DFT results

monoclinic LaYTe<sub>2</sub>F<sub>2</sub> (space group P2/m, monoclinic) was studied in PBEsol (remark: doubtful: the cell and its end members may not have kept one structure), where its energy of mixing ΔE<sub>mix</sub> (reference states: LaTeF and YTeF, both in space group R-3m) equals 11.48 meV per atom.